formula; symmetry; theory; remark; mixing energy relative to LaYBi and LaYSb in the P4/nmm structure [meV/atom]
orthorhombic BiY2La2Sb; Imma, no. 74; LDA; doubtful: it includes the strain energy of another functional's geometry; 2.197